Simulation summary

tetragonal iridium(IV) oxide (#136), carbon interstitial migration, equilibrium configuration C replacing O (host O ejected), highest transition state for diffusion in 3D, 3-fold O coordination by r²SCAN => nearest C–O separation 1.36 angstrom, d(C–nearest ideal O site) 1.67 angstrom, jump length of C 0.72 angstrom